Simulation summary

Formula, Space group, System, Method, Remark, Result
"hydrogenated amorphous silicon nitride (a-SiN:H, 20 at.% H, Si44N62H26 supercell)", -, "reaction Si-N + H2 → Si-H + H-N of one molecule with one Si-N bond, one bond chosen as representative, 1.71 Å long, coordination 4 N at the attacked Si and 3 Si at the leaving N, angles to the bond at that N 111° and 131°", PBE0-D3(BJ) on r2SCAN+rVV10 geometries, the glass is a bond-switching model; the highest of 2 saddles; the attacked bond doesn't fully break, theoretical gap of the cell at Γ (at the transition state) 5.69 eV
gaseous TaF4(OH2), -, name: aquatetrafluorotantalum, ωB97M-V//ωB97X-D3(BJ), not checked against measurements, adiabatic electron affinity (the anion is in loosely held pieces) 1.71 eV
otherwise clean Al0.25Ga0.75N(10-10) surface, -, "reaction NH3(g) + CH3* → NH2* + CH4(g) (exchange with a surface group; the molecule's H atom bonds to the surface group's C atom, and the rest of the molecule stays on the surface) at a surface Ga atom, co-adsorbed H on an adjacent N, slab supercell with 1.29 nm² surface area per side", r2SCAN+rVV10, one random arrangement of the alloy; the saddle covers only a later part of the step, zero-point correction to the activation barrier (from the adsorbed state) -0.15 eV; zero-point correction to the transition-state energy (relative to the separated reactants) -0.02 eV
a-SiO2 (4.1 OH/nm²), -, "H2O adsorbed on a full inhibitor layer of butylphosphonic acid (bound by BuPO3H2 + OH* → PC4H10O3* + H2O; 3.4 per nm²), in-plane cell area 1.45 nm²", r2SCAN+rVV10, one patch of a glass that a learned potential made; the slab has a lower form, shortest distance from the molecule's O to the surface's H 1.51 Å; shortest distance from the molecule's H to the surface's O 1.85 Å; net Bader charge of the adsorbed molecule 0.04 e
the gas-phase dissociative electron attachment e⁻ + GaFCl → GaCl⁻ + F, -, -, PBE0-D3(BJ)//ωB97X-D3(BJ), not checked against measurements, thermochemical threshold energy at 0 K 2.78 eV
3C-SiC, F-43m, "vacant carbon site next to a phosphorus atom occupying a silicon lattice site, global-minimum configuration found for each charge state", HSE06, not checked against measurements, transition level above the valence band top at a hydrostatic volume change of -1.5% (+1/0) 2.107 eV; transition level above the valence band top at a hydrostatic volume change of +1.5% (+1/0) 2.103 eV; transition level above the valence band top at +2% biaxial strain in the (001) plane in the most favourable orientation (+1/0) 1.879 eV; transition level above the valence band top at -1% strain under uniaxial stress along [110] in the most favourable orientation (+1/0) 1.952 eV; transition level above the valence band top at +1% strain under uniaxial stress along [110] in the most favourable orientation (+1/0) 2.065 eV
gaseous Y(NH2), -, name: amidoyttrium, PBE0-D3(BJ)//ωB97X-D3(BJ), not checked against measurements, vertical ionization energy 5.90 eV; adiabatic ionization energy 5.87 eV
gaseous ZnMe2, -, name: dimethylzinc, ωB97M-V//ωB97X-D3(BJ), -, change in the cation's energy on relaxing from the neutral's geometry -0.41 eV
isolated system of one neutral chromium atom and one neutral iodine atom, -, "screened-to-unscreened ratio of the internuclear potential, for the lowest state found", scalar-relativistic r2SCAN, not checked against measurements, screening function (0.3 Å apart) 0.132; screening function (0.35 Å apart) 0.104; screening function (0.4 Å apart) 0.0838; screening function (0.45 Å apart) 0.0683; screening function (0.5 Å apart) 0.0553; screening function (0.6 Å apart) 0.0360
F interstitial in a stack of monoclinic ZrO2(010) between two TiN(001) electrodes with 5.5 more O per nm², -, "2.1 angstrom from the electrode's outer atomic plane at interface no. 1, 9.2×10¹³ per square centimetre", r2SCAN, one site in one model; includes a wider rearrangement of the stack; not checked against measurements, formation energy at the electrode's Fermi level (against F2 molecules) -3.07 eV
substitutional N at the O site in a-InGaZnO with In:Ga:Zn = 5:1:6, -, "threefold O site in the pristine host, with Ga at 1.84 Å and In at 2.06 and 2.16 Å", DD-PBE0, "a learned potential made the glass; not checked against measurements, and a related check on crystals missed; a single hole may be bound too weakly; one site in one model", effective correlation energy U 0.44 eV
α-GaN, -, "magnesium interstitial, defect charge of +2", r2SCAN, -, distance from Mg to N (the 3 nearest N) 2.03 Å; stretching force constant between Mg and N (the 3 nearest N) 5.7 eV/Å²; distance from Mg to Ga (the 3 nearest Ga) 2.35 Å; stretching force constant between Mg and Ga (the 3 nearest Ga) 8.8 eV/Å²; distance from Mg to N (the 4th to 6th nearest N) 2.39 Å; stretching force constant between Mg and N (the 4th to 6th nearest N) -0.8 eV/Å²
decomposition of adsorbed Hf(HCl)NCl2 to adsorbed HfNCl2 and adsorbed HCl on Hf/N-terminated HfN(100), -, -, harmonic transition-state theory on rev-vdW-DF2, this method missed its lab check on barriers; freeing the products takes more than this barrier; a reactant or product has no intact minimum, log10 of the forward rate constant in s⁻¹ (200 °C) 11.7; log10 of the forward rate constant in s⁻¹ (300 °C) 11.9; log10 of the forward rate constant in s⁻¹ (400 °C) 12.0
clean Co(0001), -, "reaction MoO2Br2 → MoO2Br* + Br*, at a gas pressure of 10 Pa, in a 0.84 nm² simulation cell", transition-state theory on rev-vdW-DF2//r2SCAN+rVV10, this method missed its lab check on sticking probabilities; the adsorbed molecule has a nearly broken bond, "log10 of the forward rate per site in s⁻¹, ignoring the reverse reaction (250 °C) 4.1"
reaction Ir(acac)(CO)2* → Ir(CH3C(O)CC(CH3)O)(CO)2* + H* on Ir(111) precovered with 6.2 CH3 per nm², -, "1.61 nm² cell, acac: acetylacetonate", RPBE//rev-vdW-DF2, "the barrier may be too high, as the path starts above the reactants' lowest state; the reactant is unbound in this method, so this means little", activation barrier from the adsorbed reactant 3.05 eV
"IrO2/o-Hf0.5Zr0.5O2/IrO2 stack in short circuit ((001)-oriented Pca2_1 film, O-terminated (100) electrodes)", -, "8 cation planes thick, ordered alloy, rutile IrO2 strained to fit the film, abrupt single-domain model, polarization counted from cubic fluorite, polarized from bottom to top, with one O vacancy in the outermost layer at the bottom interface, one per 79 Å², neutral cell, planes counted from the interface that the polarization points away from", r2SCAN+rVV10, not checked against measurements; the film became distorted at an interface, out-of-plane polar cation-anion offset in cation plane 2 0.12 Å; out-of-plane polar cation-anion offset in cation plane 3 0.19 Å; out-of-plane polar cation-anion offset in cation plane 4 0.20 Å; out-of-plane polar cation-anion offset in cation plane 5 0.21 Å; out-of-plane polar cation-anion offset in cation plane 6 0.20 Å; out-of-plane polar cation-anion offset in cation plane 7 0.19 Å